First-principles data

Crystal; Symmetry; Theory; Result
SrNp4O12; C2/m; DFT (r2SCAN); "magnetisation 0.16 T; spin polarisation at Fermi level 100 %"
ReYbCa2O6; #14; DFT (r2SCAN); "magnetisation 0.092 T; spin polarisation at Fermi level 100 %"
CuPt2Rh; #166; DFT (r2SCAN); "magnetisation 0.19 T; spin polarisation at Fermi level -8 %"
Ru2MnNb; #123; DFT (r2SCAN); "magnetisation 0.79 T; spin polarisation at Fermi level 57 %"
AuBi6O12; #148; DFT (r2SCAN); "magnetisation 0.040 T; spin polarisation at Fermi level -56 %"
C8H24Cl2CuN4O8; #2; r2SCAN+rVV10; magnetisation 0.029 T
InCo6La12; #204; DFT (r2SCAN); "magnetisation 0.015 T; spin polarisation at Fermi level -6 %"
YCeNa2F8; #119; r2SCAN+U; magnetisation 0.070 T